In2NP (space group P3m1) by PBEsol -> enthalpy of formation 0.06 eV per atom
GaAl2 (space group I4/mmm) by PET-OMat-S (machine-learned potential) -> enthalpy of formation 0.03 eV per atom